{"formula": "InGa2P2As", "sg": "P3m1", "xc": "r²SCAN", "remark": "without LO-TO splitting", "maximum zone-center phonon frequency (no LO-TO splitting) [cm-1]": 360}
{"formula": "3R-MoS2", "sg": "R3m", "case": "-1% biaxial strain in the (0001) plane", "xc": "GLLB-SC", "computed minimum vertical band gap [eV]": 2.221}
{"formula": "W2MoO9", "sg": "Cmmm", "case": "+2% uniaxial strain along [100]", "xc": "GGA-PBE", "atomic volume [Å³ per atom]": 15.6}
{"formula": "Ta2WC3", "sg": "C2/m", "xc": "SevenNet-l3i5 (machine-learned potential)", "enthalpy of formation [eV/atom]": -0.37}